formula  symmetry  theory  energy of formation [eV per atom]
stannite Cu2CdSnS4  -  DFT (PBEsol)  -0.44
BaGaO3  Pm-3m  MACE-MPA-0 (machine-learned potential)  -2.08
Rh2B3  P63/mmc  r2SCAN+rVV10  -0.15
ordered CaGe2Se1.5S1.5  P2/m  DFT-LDA  -0.87